Simulation summary

r2SCAN + Landauer transport predicts that Al at the (310)[001] Σ5 STGB of bcc W (substituting for W, 3.15 solute atoms per nm²) (remark: this method missed its lab check on pure metals' clean boundaries; may not be converged) has a specific resistance added to the clean boundary's of 0.36 fΩ m², a specific resistance of 1.49 fΩ m², a mean electron reflection probability of 56.6 % and a Landauer conductance per area of 0.3783 ×10¹⁵ S/m².
r2SCAN + Landauer transport gives Sc at the Σ = 9 (114)[1-10] symmetric tilt grain boundary in bcc Mo (substituting for Mo, 4.75 solute atoms per nm²) (remark: this method missed its lab check on pure metals' clean boundaries; may not be converged) a specific resistance added to the clean boundary's of 0.124 fΩ m², a specific resistance of 1.01 fΩ m², a mean electron reflection probability of 55.5 % and a Landauer conductance per area of 0.5470 ×10¹⁵ S/m².
LDA + Landauer transport gives Ru at the Σ7 (321)[-111] symmetric tilt grain boundary in fcc Cu (substituting for Cu, 1.05 solute atoms per nm²) (remark: the same calculation in r2SCAN missed its lab check on pure metals' clean boundaries; what a magnetic solute adds depends strongly on the functional; the functionals differ on the solute's moment; may not be converged; its magnetic state is unsure) a specific resistance added to the clean boundary's of 0.173 fΩ m², a specific resistance of 0.324 fΩ m², a mean electron reflection probability of 27.1 % and a Landauer conductance per area of 0.8359 ×10¹⁵ S/m².
r2SCAN + Landauer transport gives Ta at the Σ5 (310)[001] symmetric tilt grain boundary in fcc Ir (substituting for Ir, 4.28 solute atoms per nm²) (remark: this method missed its lab check on pure metals' clean boundaries; may not be converged) a specific resistance added to the clean boundary's of 0.2 fΩ m², a specific resistance of 0.989 fΩ m², a mean electron reflection probability of 66.9 % and a Landauer conductance per area of 0.6763 ×10¹⁵ S/m².
PBEsol + Landauer transport gives the Ag-decorated Σ9 (114)[1-10] symmetric tilt grain boundary in fcc Rh (substituting for Rh, 0.82 solute atoms per nm²) (remark: the same calculation in r2SCAN missed its lab check on pure metals' clean boundaries; may not be converged) a specific resistance added to the clean boundary's of 0.042 fΩ m², a specific resistance of 0.461 fΩ m², a mean electron reflection probability of 52.0 % and a Landauer conductance per area of 1.130 ×10¹⁵ S/m².